DFT results

gallium zinc oxide (amorphous, 5 Ga per 1 Zn), O atom (bonded to 3 Ga; 3.21 Å from the defect) at an O vacancy with one H 4.0 Å away (charge +1; as H on metal; the missing O was bonded to 3 Ga; the metals nearest to the vacant site are Ga at 1.7 Å, Ga at 2.1 Å, Ga at 2.4 Å, Ga at 3.0 Å and Ga at 3.4 Å) / HSE06 on r²SCAN geometries (remark: such values missed their lab check; a learned potential made the glass; includes a lasting rearrangement of the glass) / ¹⁷O quadrupolar coupling constant C_Q 4.64 MHz
adsorbate-free Cu2O(111), reaction CuCl(PMe3)2* + H* (on O) → Cu vacancy holding 1 H + CuCl(PMe3)2(g) at a top Cu atom (originally bonded to 1 O), 1.24 nm² cell / HSE06-D3(BJ)//r²SCAN+rVV10 (remark: not checked against measurements; a state may be metastable; its electronic state is in doubt) / energy cost of releasing the etch product from the surface into the gas phase 3.54 eV
4H-SiC, Li_{C}, 4H polytype, quasi-cubic (k) C site, charge +1, Li relaxed off the site, like an interstitial beside a vacancy, no free-carrier scattering, 1e20 defects/cm³, averaged over directions / HSE06 (partly with r²SCAN force constants) + T-matrix and Boltzmann transport (remark: the same calculation in r2SCAN missed its lab check on dopants that give free carriers; the defect's scattering is probably a little low; from a small supercell, whose images affect the defect strongly) / lattice thermal conductivity reduction at room temperature 68 % / defect-induced thermal resistivity at room temperature 4.5 m K/kW
bare cubic zinc-blende ZnS(110), etch step HF(g) → F (on 1 Zn) + H (on 1 S), with the surface's Zn-S parted (HF splitting its H-F bond, starting over Zn and S), 1.22 nm² cell / transition-state theory on HSE06-D3(BJ)//r²SCAN+rVV10 (remark: not checked against measurements) / base-10 logarithm of the forward rate per unoccupied site in s⁻¹, from the gas at 1 Torr, 25 °C -3.6 / base-10 logarithm of the forward rate per unoccupied site in s⁻¹, from the gas at 1 Torr, 250 °C -0.9 / base-10 logarithm of the forward rate per unoccupied site in s⁻¹, from the gas at 1 Torr, 600 °C 0.7 / log10 of the rate constant (s⁻¹) from the adsorbed state at 25 °C -2.7 / log10 of the rate constant (s⁻¹) from the adsorbed state at 250 °C 3.9 / log10 of the rate constant (s⁻¹) from the adsorbed state at 600 °C 7.4